Simulation summary

| compound | case | functional | remark | result |
|---|---|---|---|---|
| In atom dissolved interstitially in amorphous Si2N2O | charge state +2, E_F at midgap, averaged over the lowest-energy site of each cell | r2SCAN+rVV10 on r2SCAN geometries | not checked against measurements; a learned potential made the glass; the guest binds to a flaw of the glass in some cells | solution energy with respect to elemental bulk In 2.87 eV; solution energy referenced to the isolated In atom 0.23 eV |
| RhH(CO)3* fragmentation step giving RhH(CO)2* + CO* on an Rh(111) slab | - | harmonic transition-state theory on r2SCAN+rVV10//rev-vdW-DF2 | the same calculation in rev-vdW-DF2 missed its lab check on barriers; the slab's lower magnetic state isn't used | base-10 logarithm of the forward reaction rate constant in s⁻¹ at 200 °C 10.5; base-10 logarithm of the forward reaction rate constant in s⁻¹ at 300 °C 10.9; base-10 logarithm of the forward reaction rate constant in s⁻¹ at 400 °C 11.2; log10 of the backward rate constant in site⁻¹ s⁻¹ at 300 °C and unit coverages 7.0 |